{"formula": "bare GaAs(110)", "case": "etch step *GaF + HF(g) → *GaF-F + H (on 1 As) (HF splitting its H-F bond; once the site has reacted with 1 HF), 1.35 nm² cell", "xc": "r2SCAN+rVV10", "remark": "its k-points omit Γ, so the gap may be too wide", "highest occupied level of the slab (before the step, relative to vacuum) [eV]": -5.75, "lowest unoccupied level of the slab (before the step, relative to vacuum) [eV]": -4.03}
{"formula": "(0001)-oriented AlN whose top aluminum layer is 75% OH-capped and 25% H2O-capped", "case": "etch step *Al + *OH + HCl(g) → *Al-Cl + H2O(g) (HCl turning OH into H2O), simulation box with 1.00 nm² in-plane area", "xc": "r2SCAN+rVV10", "remark": "one edge is a state of the slab's back; other bonds change too; the polar slab has an unscreened field; the surface is metastable, as it has a lower form", "highest occupied level of the slab (after the step, with any gaseous product gone, relative to vacuum) [eV]": -7.08, "lowest unoccupied level of the slab (after the step, with any gaseous product gone, relative to vacuum) [eV]": -3.64}
{"formula": "Si(110), with one H on each top Si atom", "case": "etch step (*Si)Si(OH)3 + H2O(g) → *SiH + Si(OH)4(g) (H2O breaking the last Si-Si back bond; once the site has reacted with 2 H2O), 1.25 nm² cell", "xc": "r2SCAN+rVV10", "remark": "its k-points omit Γ, so the gap may be too wide", "highest occupied level of the slab (before the step, relative to vacuum) [eV]": -5.21, "lowest unoccupied level of the slab (before the step, relative to vacuum) [eV]": -3.14}